First-principles data

Within PET-MAD-S 1.6+D3(BJ) (machine-learned potential), Cd3Hg2S8Zn3 [P3m1] is found to have a second-order elastic constant C44 of 15.17 GPa, a Poisson's ratio (Hill) of 0.371, a v_L (polycrystal) of 4.073 km/s, a v_t (polycrystal) of 1.847 km/s and a Debye temperature Θ_D from the average sound velocity of 218.2 K.

Within EAM (force field), CoNi3 [R-3m] is found to have a second-order elastic constant C44 of 69.10 GPa, a Poisson's ratio (Hill) of 0.306, a v_L (polycrystal) of 5.671 km/s, a v_t (polycrystal) of 2.997 km/s and a Debye temperature Θ_D from the average sound velocity of 449.0 K.

Mn2CuMoO6 [R3] was studied in MACE-MPA-0 (machine-learned potential), where its second-order elastic constant C44 equals 15.03 GPa, its Poisson's ratio (Hill) equals 0.373, its v_L (polycrystal) equals 4.742 km/s, its v_t (polycrystal) equals 2.134 km/s and its Debye temperature Θ_D from the average sound velocity equals 310.4 K.

Within MACE-MPA-0 (machine-learned potential), Co4ZnZr3 [R-3m] is found to have a second-order elastic constant C44 of 43.14 GPa, a Poisson's ratio (Hill) of 0.345, a v_L (polycrystal) of 5.136 km/s, a v_t (polycrystal) of 2.500 km/s and a Debye temperature Θ_D from the average sound velocity of 339.0 K.

Within SevenNet-l3i5 (machine-learned potential), Au2InSb [Pmmm] is found to have a second-order elastic constant C44 of 5.11 GPa, a Poisson's ratio (Hill) of 0.434, a v_L (polycrystal) of 2.830 km/s, a v_t (polycrystal) of 0.966 km/s and a Debye temperature Θ_D from the average sound velocity of 113.3 K.

Within MACE-MPA-0 (machine-learned potential), Al5CuRh4 [P-6m2] is found to have a second-order elastic constant C44 of 71.28 GPa, a Poisson's ratio (Hill) of 0.308, a v_L (polycrystal) of 5.258 km/s, a v_t (polycrystal) of 2.771 km/s and a Debye temperature Θ_D from the average sound velocity of 382.6 K.

Within MACE-MPA-0 (machine-learned potential), ordered Na1.5Li0.5Te [P-4m2] is found to have a second-order elastic constant C44 of 11.08 GPa, a Poisson's ratio (Hill) of 0.280, a v_L (polycrystal) of 3.526 km/s, a v_t (polycrystal) of 1.950 km/s and a Debye temperature Θ_D from the average sound velocity of 207.6 K.

Na2AgScCl6 [R-3] was studied in MACE-MPA-0 (machine-learned potential), where its second-order elastic constant C44 equals 9.70 GPa, its highest zone-center phonon frequency of the computed cell equals 270.5 cm⁻¹, its mixing enthalpy with respect to R-3 Na3ScCl6 and R-3 Ag3ScCl6 equals 0.545 meV atom⁻¹, its Poisson's ratio (Hill) equals 0.354, its v_L (polycrystal) equals 3.812 km/s and its v_t (polycrystal) equals 1.812 km/s.

Within PET-OMat-S (machine-learned potential), Al5Bi3Ga2P4 [R3m] is found to have a second-order elastic constant C44 of 25.47 GPa, a Poisson's ratio (Hill) of 0.288, a v_L (polycrystal) of 4.326 km/s, a v_t (polycrystal) of 2.361 km/s and a Debye temperature Θ_D from the average sound velocity of 265.6 K.

Mn2O6Pb [P-31m] was studied in SevenNet-l3i5 (machine-learned potential) (remark: not the ground state), where its second-order elastic constant C44 equals 60.41 GPa, its Poisson's ratio (Hill) equals 0.281, its v_L (polycrystal) equals 5.516 km/s, its v_t (polycrystal) equals 3.042 km/s and its Debye temperature Θ_D from the average sound velocity equals 448.0 K.

Within MACE-MPA-0 (machine-learned potential), Mg4As2O [I4/mmm] is found to have a second-order elastic constant C44 of 43.89 GPa, a Poisson's ratio (Hill) of 0.274, a v_L (polycrystal) of 6.065 km/s, a v_t (polycrystal) of 3.384 km/s and a Debye temperature Θ_D from the average sound velocity of 438.5 K.

Within PET-MAD-S 1.6 (machine-learned potential), Sn2GeSi5 [P-42m] is found to have a second-order elastic constant C44 of 50.15 GPa, a Poisson's ratio (Hill) of 0.262, a Vickers hardness (empirical model) of 5.980 GPa, a v_L (polycrystal) of 5.602 km/s, a v_t (polycrystal) of 3.181 km/s and a Debye temperature Θ_D from the average sound velocity of 365.6 K.

ordered HgS0.25Te0.75 [R3m] was studied in PET-OMAD-S (machine-learned potential), where its second-order elastic constant C44 equals 9.88 GPa, its Poisson's ratio (Hill) equals 0.377, its v_L (polycrystal) equals 2.714 km/s, its v_t (polycrystal) equals 1.207 km/s and its Debye temperature Θ_D from the average sound velocity equals 127.4 K.

Within PET-OMat-S (machine-learned potential), Sn2GePb5 [P3m1] is found to have a second-order elastic constant C44 of 9.43 GPa, a Poisson's ratio (Hill) of 0.340, a v_L (polycrystal) of 2.493 km/s, a v_t (polycrystal) of 1.226 km/s and a Debye temperature Θ_D from the average sound velocity of 120.6 K.

Within HSE06, CaP4Pd2 [I4/mmm] is found to have a second-order elastic constant C44 of 14.16 GPa and a Poisson's ratio (Hill) of 0.361.

As3GaIn5P3 [P3m1] was studied in PET-MAD-S 1.6 (machine-learned potential), where its second-order elastic constant C44 equals 26.08 GPa, its Poisson's ratio (Hill) equals 0.293, its Vickers hardness (empirical model) equals 4.409 GPa, its v_L (polycrystal) equals 4.429 km/s, its v_t (polycrystal) equals 2.395 km/s and its Debye temperature Θ_D from the average sound velocity equals 268.1 K.

Within PET-OMAD-S (machine-learned potential), ordered Nb0.25Ta0.75 [P4/mmm] is found to have a second-order elastic constant C44 of 23.47 GPa, a Poisson's ratio (Hill) of 0.436, a v_L (polycrystal) of 3.639 km/s, a v_t (polycrystal) of 1.225 km/s and a Debye temperature Θ_D from the average sound velocity of 159.4 K. When Nb0.25Ta0.75 (alloy, Im-3m) is measured, the Debye temperature is 260 K.

Within PET-MAD-S 1.6 (machine-learned potential), AlLa2Y [I-4m2] (remark: doubtful: the cell is unstable against strain in DFT) is found to have a second-order elastic constant C44 of 21.81 GPa, a Poisson's ratio (Hill) of 0.295, a v_L (polycrystal) of 3.619 km/s, a v_t (polycrystal) of 1.951 km/s and a Debye temperature Θ_D from the average sound velocity of 211.0 K.

Rh2Ru4TaTi [P4/mmm] was studied in PET-OMat-S (machine-learned potential), where its second-order elastic constant C44 equals 152.0 GPa, its Poisson's ratio (Hill) equals 0.310, its v_L (polycrystal) equals 5.692 km/s, its v_t (polycrystal) equals 2.987 km/s and its Debye temperature Θ_D from the average sound velocity equals 407.6 K.

CdHg2SeTe2 [I-4m2] was studied in Stillinger-Weber (force field), where its second-order elastic constant C44 equals 20.94 GPa, its Poisson's ratio (Hill) equals 0.329, its v_L (polycrystal) equals 3.048 km/s, its v_t (polycrystal) equals 1.538 km/s and its Debye temperature Θ_D from the average sound velocity equals 161.9 K.

Within HSE06, AlGaPd [F-43m] is found to have a second-order elastic constant C44 of 31.92 GPa, a Poisson's ratio (Hill) of 0.392, a v_L (polycrystal) of 4.805 km/s, a v_t (polycrystal) of 2.027 km/s and a Debye temperature Θ_D from the average sound velocity of 264.3 K.

La2Ni [I4/mcm] was studied in PET-OMat-S (machine-learned potential), where its second-order elastic constant C44 equals 6.80 GPa, its Poisson's ratio (Hill) equals 0.384, its v_L (polycrystal) equals 2.851 km/s, its v_t (polycrystal) equals 1.239 km/s and its Debye temperature Θ_D from the average sound velocity equals 139.5 K.

HfP2Si2Ta [P4mm] was studied in PET-OMAD-S (machine-learned potential), where its second-order elastic constant C44 equals 85.09 GPa, its Poisson's ratio (Hill) equals 0.232, its v_L (polycrystal) equals 5.838 km/s, its v_t (polycrystal) equals 3.450 km/s and its Debye temperature Θ_D from the average sound velocity equals 456.1 K.

Al2MoPt [P4/mmm] was studied in SevenNet-l3i5 (machine-learned potential), where its second-order elastic constant C44 equals 73.14 GPa, its Poisson's ratio (Hill) equals 0.377, its v_L (polycrystal) equals 5.155 km/s, its v_t (polycrystal) equals 2.288 km/s and its Debye temperature Θ_D from the average sound velocity equals 311.7 K.